HSE06 hybrid DFT predicts that V2MoCr (space group Fm-3m) (+0.75% uniaxial strain along [110]) has a calculated Eg of 0.0 eV.